| crystal | space group | case | method | remark | result |
|---|---|---|---|---|---|
| VCo2Si3 | R3m | - | r2SCAN+rVV10 | - | DOS near EF (about ±0.4 eV) 0.446 states/eV per atom |
| ZrTi2Al5 | C2/m, no. 12 | neutral Al vacancy (V_{Al}) (next to 6 Al, 4 Ti and 2 Zr), supercell of 32 atoms | DFT (PBEsol) | doubtful: it relaxed to a cell whose proportions differ from the given one's by over 8% | DOS near EF (about ±0.4 eV) 0.568 states/eV per atom |
| Y3Pd2 | P4/mbm, no. 127 | neutral Y self-interstitial (Y_{i}), supercell of 30 atoms | DFT (PBEsol) | doubtful: a label or description may not fit the structure that was computed | DOS near EF (about ±0.4 eV) 0.945 states/eV per atom |
| Ti3WAl2C2 | P3m1, no. 156 | Ti-site Mo (Mo_{Ti}) (site 2 of 3), on 1 of 12 sublattice sites | r2SCAN meta-GGA | - | DOS near EF (about ±0.4 eV) 0.413 states/eV per atom |
| Ti2ZnSn | P4/mmm | neutral Zn vacancy, 32-atom cell | DFT (PBEsol) | - | DOS near EF (about ±0.4 eV) 0.861 states/eV per atom |
| Fe3S8 | R-3, no. 148 | - | r2SCAN meta-GGA | - | DOS near EF (about ±0.4 eV) 0.225 states/eV per atom; degree of spin polarisation around EF -69.47 %; maximum spin magnetic moment on a single atom 0.555 μ_B |
| HfTi2AlN | Cmcm, no. 63 | neutral B interstitial defect (B_{i}), supercell of 30 atoms | HSE06 hybrid DFT | - | DOS near EF (about ±0.4 eV) 0.377 states/eV per atom |
| Sc6PtBi2 | P31m, no. 157 | neutral Bi self-interstitial (Bi_{i}), supercell of 27 atoms | DFT (PBEsol) | - | DOS near EF (about ±0.4 eV) 0.987 states/eV per atom |
| Zr2Sn | I4/mmm, no. 139 | - | HSE06 hybrid DFT | doubtful: the average over energy may be far from the value at the Fermi level itself, and can even change the other way | DOS near EF (about ±0.4 eV) 0.432 states/eV per atom |
| La3YGa4 | P4/mmm | neutral C interstitial, 32-atom cell | DFT (PBEsol) | - | DOS near EF (about ±0.4 eV) 0.627 states/eV per atom |
| Ti4CrC2N3 | R3m, no. 160 | N-site S (S_{N}) (site 1 of 3), on 1 of 12 sublattice sites | DFT (PBEsol) | - | DOS near EF (about ±0.4 eV) 0.429 states/eV per atom; degree of spin polarisation around EF 5.21 %; maximum spin magnetic moment on a single atom 2.095 μ_B |
| Hf2S | P6_3/mmc, no. 194 | Hf-site Mg (Mg_{Hf}), on 1 of 16 sublattice sites | AM05 | - | DOS near EF (about ±0.4 eV) 0.383 states/eV per atom |
| SrAu6Ga2 | C2/m, no. 12 | neutral Sr vacancy (V_{Sr}), supercell of 36 atoms | HSE06 hybrid DFT | - | DOS near EF (about ±0.4 eV) 0.294 states/eV per atom |
| Mn5Fe5Ga2 | C2/m, no. 12 | Fe-site Mo (Mo_{Fe}) (next to 3 Fe, 3 Ga and 6 Mn), x_Mo = 20% | AM05 | doubtful | DOS near EF (about ±0.4 eV) 1.039 states/eV per atom; degree of spin polarisation around EF 9.67 %; total spin magnetic moment of the cell 6.364 μ_B; maximum spin magnetic moment on a single atom 1.823 μ_B |
| Zr5Ni2 | P-1, no. 2 | neutral antisite Ni on the Zr sublattice (Ni_{Zr}) (site 3 of 3), supercell of 28 atoms | r2SCAN+SOC | - | DOS near EF (about ±0.4 eV) 1.042 states/eV per atom |
| Ca2Pd4ZnGe3 | P-4m2 | In substituting for Pd (site 1 of 3), 1 in 16 | SOGGA11 | - | DOS near EF (about ±0.4 eV) 0.479 states/eV per atom |